First-principles data

Q: What does r²SCAN+rVV10 give for the band of the Mo-O stretch of O bonded to Mo and two Ti (one mode per cell) at the reacting site after the step MoO2Cl2 → MoO2Cl* + Cl* on bare anatase TiO2(101) surface (cell area 1.2 nm²) (remark: such values missed their lab check in r2SCAN+rVV10; the product may have lower forms)?
A: The band position (harmonic approximation) is 775 cm-1.

Q: What does RPBE give for a single Hf adatom at an A step (with a square microfacet) of Rh(111) (remark: the same calculation in r2SCAN+rVV10 missed its lab check on metal adatoms)?
A: The E_ads(step foot) relative to the gas-phase atom (negative = exothermic) is -7.946 eV.

Task: estimate the PBEsol on HSE06 geometries result for Hf on Al's site next to a vacancy of Al in wurtzite AlN [P63mc] (charge +1, spin 3/2, about Cs symmetry, nucleus: Al with 4 N at 1.87 to 1.88 Å, 1.87 Å from the atom with the most spin, mean of 2 alike) (remark: the ground state is unsure).
Answer: aluminum-27 nuclear quadrupole coupling eQV_zz/h -2.61 MHz and spin-up minus spin-down electron count in the atom's Voronoi cell 0.002 electrons

Task: estimate the r²SCAN+rVV10//rev-vdW-DF2 result for the elementary step SiF4* + * → SiF3* + F* on Ir(100) (remark: not checked against measurements).
Answer: reaction energy E_rxn, non-interacting separate adsorbates -0.03 eV

Task: estimate the binary-encounter-Bethe (BEB) theory on G0W0 levels//ωB97X-D3(BJ) result for gaseous SrBr (name: strontium monobromide) (remark: not checked against measurements).
Answer: energy of the electron-impact ionisation cross-section maximum 41 eV

Task: estimate the harmonic transition-state theory on rev-vdW-DF2 result for the surface reaction SiH4_ads → SiH3_ads + H_ads on Ru(10-15) with 8.9 × 10¹⁴ cm⁻² of preadsorbed O (surface cell area 1.35 nm²) (remark: this method missed its lab check on clean surfaces' barriers; the layer rearranges into a higher form than its reference, and a lower one may exist; it may split as it lands; the search may have missed a lower arrangement of the layer; the saddle is mainly another motion than the bond's breaking).
Answer: log10 k_f(200 °C) in s⁻¹ 9.6, log10 k_f(300 °C) in s⁻¹ 10.1 and log10 k_f(400 °C) in s⁻¹ 10.4

Task: estimate the r²SCAN+rVV10//rev-vdW-DF2 result for splitting of CCHCHCCHC* into CCHCHC* + CHC* on the mixed aluminum/ruthenium-terminated RuAl(110) surface (remark: not checked against measurements; the slab's lower magnetic state isn't used).
Answer: reaction energy E_rxn, non-interacting separate adsorbates -0.10 eV

Task: estimate the r2SCAN result for an added boron atom in amorphous Ti37Al27C36 (in one cell, at the highest saddle of the easiest endless path, with nearby atoms Al 2.06, Al 2.10, Ti 2.20, Al 2.31 Å away, without zero-point energy) (remark: not checked against measurements; a most stable site has a host atom moved to another place, and a lower one may have been missed; for H in metallic glasses such barriers are mostly above the measured ones; a learned potential made the glass).
Answer: E_a for diffusion 2.42 eV

Q: What does HSE06 on r²SCAN geometries give for a Ga atom (bonded to 4 O at 1.82 to 1.87 Å) (the highest in coupling of 3 such) in a-In-Ga-O (cation ratio In:Ga = 1:5) (quenched structure 4, no defects) (remark: such values missed their lab check; a learned potential made the glass)?
A: The ⁷¹Ga quadrupolar coupling constant C_Q is 19.3 MHz.

Task: estimate the r2SCAN result for GaAlAs2 (space group P-4m2) in which Mg replaces 3.12% of the Ga atoms (3.4×10²⁰ cm⁻³) (ordered alloy host, periodically repeated neutral impurities of -42m point symmetry, r2SCAN lattice of the dopant-free host) (remark: not checked against measurements).
Answer: average bond length around Mg 2.546 Å, Mg off-center displacement 0.00 Å and average bond length of the replaced host atom before doping 2.460 Å

Q: What does HSE06 ΔSCF on r²SCAN+rVV10 geometries give for a C atom (in C4H10O3P; bonded to 2 H, C and P) of reacted BuPO3H2 (split into C4H10O3P (on Hf) and H (on O)) on a-HfO2 (6.7 OH/nm²) (adsorbate coverage of 0.42 per nm²) (remark: not checked against measurements; one small patch, and a learned potential made the glass; other products may be lower)?
A: The core-level C 1s binding-energy shift (relative to C bonded to 2 H, C and P in gaseous BuPO3H2) is -1.38 eV.

Q: What does LAK on r²SCAN geometries give for rutile GeO2 (P42/mnm) with F on 1.04% of the O sites (7.5×10²⁰ cm⁻³) (periodic array of neutral dopants, at the undoped r2SCAN lattice, no spin-orbit coupling) (remark: not checked against measurements)?
A: The electron Fermi energy (E_F − E_c) from the unperturbed host band structure at the same carrier concentration is 0.874 eV and the D(E_F) for rigid bands of the pure host at matched electron density is 1.6e+21 per eV per cm³.